Calculated properties

SrAg2GeS4 (I222, no. 23) by r²SCAN → largest electro-optic tensor element r_ij 3.56 pm/V, maximum electro-optic figure of merit n³r 52.2 pm/V, maximum electro-optic figure of merit n³r/ε (ε along the field) 3.61 pm/V
ZrRuTe (F-43m) by r²SCAN → largest electro-optic tensor element r_ij 1.09 pm/V, maximum electro-optic figure of merit n³r 68.1 pm/V, maximum electro-optic figure of merit n³r/ε (ε along the field) 2.62 pm/V, refractive index n 3.963
Tl3AsO4 (P63, no. 173) by r²SCAN → largest electro-optic tensor element r_ij 8.50 pm/V, maximum electro-optic figure of merit n³r 77.9 pm/V, maximum electro-optic figure of merit n³r/ε (ε along the field) 4.61 pm/V
CaZnOS (Cmc21, no. 36) by r²SCAN → largest electro-optic tensor element r_ij 1.57 pm/V, maximum electro-optic figure of merit n³r 13.0 pm/V, maximum electro-optic figure of merit n³r/ε (ε along the field) 1.47 pm/V
MnAlSi (I4mm, no. 107) by r²SCAN → largest electro-optic tensor element r_ij 1.28 pm/V, maximum electro-optic figure of merit n³r 110 pm/V, maximum electro-optic figure of merit n³r/ε (ε along the field) 2.98 pm/V
Ba2InGaO5 (Imma, no. 74) by r²SCAN → largest electro-optic tensor element r_ij 0.00 pm/V, maximum electro-optic figure of merit n³r 0.00 pm/V, maximum electro-optic figure of merit n³r/ε (ε along the field) 0.00 pm/V
BaSrSeS (R3m) by r2SCAN and r2SCAN+rVV10 → largest electro-optic tensor element r_ij 0.18 pm/V, maximum electro-optic figure of merit n³r 1.81 pm/V, maximum electro-optic figure of merit n³r/ε (ε along the field) 0.16 pm/V
BaSrMgAs2 (Cmc21, no. 36) by r2SCAN and r2SCAN+rVV10 → largest electro-optic tensor element r_ij 2.15 pm/V, maximum electro-optic figure of merit n³r 48.3 pm/V, maximum electro-optic figure of merit n³r/ε (ε along the field) 3.28 pm/V
GaPO2S2 (C2) by r²SCAN → largest electro-optic tensor element r_ij 3.39 pm/V, maximum electro-optic figure of merit n³r 22.8 pm/V, maximum electro-optic figure of merit n³r/ε (ε along the field) 3.44 pm/V
BaAsSe2 (C2) by r2SCAN and r2SCAN+rVV10 → largest electro-optic tensor element r_ij 2.83 pm/V, maximum electro-optic figure of merit n³r 45.7 pm/V, maximum electro-optic figure of merit n³r/ε (ε along the field) 3.35 pm/V
YAgMgF6 (P42nm) by r²SCAN → largest electro-optic tensor element r_ij 0.71 pm/V, maximum electro-optic figure of merit n³r 2.45 pm/V, maximum electro-optic figure of merit n³r/ε (ε along the field) 0.39 pm/V
SrAlON (Pca21, no. 29) by r²SCAN → largest electro-optic tensor element r_ij 1.55 pm/V, maximum electro-optic figure of merit n³r 11.5 pm/V, maximum electro-optic figure of merit n³r/ε (ε along the field) 0.88 pm/V